DFT results

At the HISS level, a Fe_Ga-Sn_Ga pair in wurtzite gallium(III) nitride in P63mc, no. 186 (net spin 5 μB at charge +1 and 4 μB at charge 0, in a metastable form at charge 0) (remark: such values missed their lab check) shows a classical (Franck-Condon) emission energy for radiative electron capture at charge +1 of 1.17 eV, a Franck-Condon photoionization energy for electron release from charge 0 of 2.40 eV, a classical (Franck-Condon) emission energy for radiative hole capture at charge 0 of 1.66 eV and a vertical hole photoionization energy of the defect in charge state +1 of 2.89 eV.
According to r2SCAN, a W_Hf-Va_O pair in monoclinic hafnia (on the O site with 3 Hf neighbours at a mean 2.08 Å, net spin 2 μB at charge -2 and 1 μB at charge -3) (remark: the spin is unsure; the host also self-traps holes; such energies were too low in their lab check) has a classical (Franck-Condon) emission energy for radiative hole capture at charge -3 of 3.44 eV.
According to r2SCAN, a Ga_Hf-Va_O pair in ordered Hf0.5Zr0.5O2 in Pc, no. 7 (on the O site with 2 Hf + 1 Zr neighbours at a mean 2.11 Å, net spin 1 μB at charge +2 and 0 μB at charge +1) (remark: one charge would lose its carrier to a band; such energies were too low in their lab check) has a classical (Franck-Condon) emission energy for radiative electron capture at charge +2 of 3.45 eV.